DFT results

| compound | symmetry | case | theory | surface energy σ [J m-2] |
|---|---|---|---|---|
| orthorhombic Fr4RaSr2CaBi4 | Pmn21, no. 31 | (001) face | r²SCAN+rVV10 | 0.38 |